Computed values

r2SCAN run on RbIO3 in R3m, No. 160, in the KIO3 lattice finished: average high-frequency dielectric constant = 3.556, long-wavelength index of refraction (isotropic average) = 1.886, double refraction (n_e − n_o) = -0.143
PBEsol run on TeSe3O12 in P2, No. 3, [001]–[010] shear strain: +1.5% (remark: doubtful) finished: average high-frequency dielectric constant = 5.055, long-wavelength index of refraction (isotropic average) = 2.248
r2SCAN+D3(BJ)-ATM run on Sc3Al3P2O6 in C2/m, No. 12 finished: average high-frequency dielectric constant = 6.972, long-wavelength index of refraction (isotropic average) = 2.640
LDA run on ordered KGa0.5In0.5O2 in P2/m, No. 10 finished: average high-frequency dielectric constant = 3.867, long-wavelength index of refraction (isotropic average) = 1.966
AK13 run on KCd2AlS4 in I-42m, No. 121 finished: average high-frequency dielectric constant = 4.157, long-wavelength index of refraction (isotropic average) = 2.039
r2SCAN+D4 run on Na2Li2CaP2 in R-3m, No. 166, -0.8% uniaxial deformation along [1-100] finished: average high-frequency dielectric constant = 6.514, long-wavelength index of refraction (isotropic average) = 2.552
r2SCAN run on CsZnSbBr5Cl in P1, No. 1 finished: average high-frequency dielectric constant = 3.361, long-wavelength index of refraction (isotropic average) = 1.833
r2SCAN+D3(BJ) run on ordered Rb0.8K0.2H in R-3m, No. 166, (0001)-plane biaxial strain: -3% finished: average high-frequency dielectric constant = 2.669, long-wavelength index of refraction (isotropic average) = 1.634, double refraction (n_e − n_o) = 0.005
PBEsol run on Al2Si2O7 in C2/m, No. 12 finished: average high-frequency dielectric constant = 3.074, long-wavelength index of refraction (isotropic average) = 1.753; vs observed: Al2Si2O7 (high-pressure phase): refractive index 1.757 (at 589 nm, mean index, synthesised above about 100 kbar, possible OH content)
r2SCAN run on ordered Mg0.5Cd0.25Zn0.25S in Amm2, No. 38 finished: average high-frequency dielectric constant = 4.542, long-wavelength index of refraction (isotropic average) = 2.131
PBEsol run on K2Li2SnTe4 in C222 (remark: doubtful) finished: average high-frequency dielectric constant = 6.503, long-wavelength index of refraction (isotropic average) = 2.550
PBEsol run on CdSb2 in P43212, No. 96 (remark: doubtful: the k-mesh, or the interpolation on it, may be too coarse) finished: average high-frequency dielectric constant = 14.76
HLE16 run on Rb2NbSeCl5 in I4mm, No. 107, at 2 GPa finished: average high-frequency dielectric constant = 3.275, long-wavelength index of refraction (isotropic average) = 1.810
PBEsol run on CsK2Au3Br6 in C2/m, No. 12 finished: average high-frequency dielectric constant = 2.522, long-wavelength index of refraction (isotropic average) = 1.588
r2SCAN run on Na2H2Cl3F in Pm, No. 6 finished: average high-frequency dielectric constant = 2.259, long-wavelength index of refraction (isotropic average) = 1.503
PBEsol run on SrPbO2 in Pmmn, No. 59 finished: average high-frequency dielectric constant = 5.221, long-wavelength index of refraction (isotropic average) = 2.285
r2SCAN run on TaSbV2O10 in Amm2 finished: average high-frequency dielectric constant = 4.650, long-wavelength index of refraction (isotropic average) = 2.156
PBEsol run on CdZn6Se7 in R3m, No. 160 (remark: doubtful) finished: average high-frequency dielectric constant = 7.590, average lattice thermal conductivity at 300 K = 7.310 W/(m·K), lattice thermal conductivity perpendicular to the c axis at 300 K = 7.989 W/(m·K), lattice thermal conductivity in the c direction at 300 K = 5.953 W/(m·K), orientation-averaged phonon thermal conductivity at 300 K for isotopically pure material = 7.557 W/(m·K), long-wavelength index of refraction (isotropic average) = 2.755
PBEsol run on Cd5ZnS5Se in P3m1 (remark: doubtful) finished: average high-frequency dielectric constant = 6.447, average lattice thermal conductivity at 300 K = 9.583 W/(m·K), lattice thermal conductivity perpendicular to the c axis at 300 K = 10.54 W/(m·K), lattice thermal conductivity in the c direction at 300 K = 7.664 W/(m·K), orientation-averaged phonon thermal conductivity at 300 K for isotopically pure material = 9.964 W/(m·K), long-wavelength index of refraction (isotropic average) = 2.539
r2SCAN run on LiAg3TiSe2S2 in Cmm2, No. 35 finished: average high-frequency dielectric constant = 5.669, long-wavelength index of refraction (isotropic average) = 2.381
PBEsol run on Ba3WO6 in R-3 finished: average high-frequency dielectric constant = 4.187, long-wavelength index of refraction (isotropic average) = 2.046, double refraction (n_e − n_o) = -0.050
PBEsol run on PbSnSSe in Cm, No. 8 (remark: doubtful) finished: average high-frequency dielectric constant = 20.29, long-wavelength index of refraction (isotropic average) = 4.504
PBEsol run on ordered Mg2Si0.5Ge0.5O4 in I-4, No. 82 finished: average high-frequency dielectric constant = 2.962, long-wavelength index of refraction (isotropic average) = 1.721, double refraction (n_e − n_o) = -0.013
r2SCAN run on ZnInGaS3Te in P1, No. 1 finished: average high-frequency dielectric constant = 6.230, long-wavelength index of refraction (isotropic average) = 2.496
r2SCAN+D3(BJ) run on ordered Mg0.2Zn0.8S0.8Se0.2 in R3m, No. 160 finished: average high-frequency dielectric constant = 5.223, long-wavelength index of refraction (isotropic average) = 2.285, double refraction (n_e − n_o) = -0.022
r2SCAN run on Au2HgSiS3Se in Cm (remark: doubtful) finished: average high-frequency dielectric constant = 7.559, long-wavelength index of refraction (isotropic average) = 2.749
AK13 run on NaAlO2 in I-42d, on the lattice of NaGaO2 finished: average high-frequency dielectric constant = 2.264, long-wavelength index of refraction (isotropic average) = 1.505, double refraction (n_e − n_o) = 0.008; vs observed: unstrained NaAlO2 (Pna21): refractive index 1.566 (at 589 nm)
AM05 run on Li4HfPtO6 in C2, No. 5 finished: average high-frequency dielectric constant = 4.615, long-wavelength index of refraction (isotropic average) = 2.148
EV93 run on RaAuSeF in P4/nmm, No. 129 (remark: doubtful) finished: average high-frequency dielectric constant = 6.859, long-wavelength index of refraction (isotropic average) = 2.619
r2SCAN run on FrRb3Te2 in P-4m2, No. 115 finished: average high-frequency dielectric constant = 3.300, long-wavelength index of refraction (isotropic average) = 1.817
PBEsol run on LaBr2Cl in Cmcm, No. 63 finished: average high-frequency dielectric constant = 4.020, long-wavelength index of refraction (isotropic average) = 2.005
r2SCAN run on Bi2O2S in Pnnm finished: average high-frequency dielectric constant = 9.203, long-wavelength index of refraction (isotropic average) = 3.034